Calculated properties

[DFT (PBE)] Ga2Al3P3As2 in R3m, +1.5% biaxial strain in (0001), no Poisson relaxation: calculated energy gap = 1.02 eV
[LAK] CdGeNP in P3m1, keeping the CdGeNAs lattice: calculated energy gap = 0.72 eV
[revPBE] Sc2Ru3Co3C2 in P-4m2: calculated energy gap = 0.00 eV
[AM05] aluminium (Al): calculated energy gap = 0.00 eV; vs lab value: band gap = 0 eV (a metal, no gap)
[HSE06@PBE] InGaPAs in P-4m2: calculated energy gap = 0.86 eV
[PW91] ordered PbS0.2Te0.8 in I4/mmm: calculated energy gap = 0.50 eV
[DFT (PBE)] cobalt ferrite (CoFe2O4) in Fd-3m, +1.5% biaxial strain in (001), no Poisson relaxation: calculated energy gap = 0.00 eV
[DFT (PBEsol)] GeBi2S2Te2 in I-4m2, keeping the SnBi2S2Te2 lattice: calculated energy gap = 0.00 eV
[HSE06@PBE] Ga6AsN5 in P31m, +1.6% biaxial strain in (0001), no Poisson relaxation: calculated energy gap = 1.60 eV
[DFT (PBEsol)] ordered Hf0.5Zr0.5O2 in I41/a, under uniaxial strain of +1.2% in the [001] direction: calculated energy gap = 4.27 eV
[revPBE] V2TaNbO8 in Immm: calculated energy gap = 0.00 eV
[LAK] In3Al3N4P2 in Cm: calculated energy gap = 0.00 eV
[revPBE] Na2LiAsO4 in P-6m2, keeping the Na2LiSbO4 lattice: calculated energy gap = 0.00 eV
[B3LYP] TiWO5 in I4mm: calculated energy gap = 2.22 eV
[DFT (PBE)] AlB7N8 in Cm, +2% (001) biaxial strain: calculated energy gap = 3.68 eV
[DFT (PBE)] K2Hg3Ge2S8 in C2: calculated energy gap = 1.54 eV; vs lab value: band gap = 2.7 eV (monoclinic)